TiW₂ in Fd3̄m, No. 227; DFT (r2SCAN); electron-phonon coupling strength λ: 0.212; electron mean free path at 300 K: 16.97 nm
Ga₂InSrZn in Imm2, No. 44; DFT (r2SCAN); electron-phonon coupling strength λ: 0.346; electron mean free path at 300 K: 13.13 nm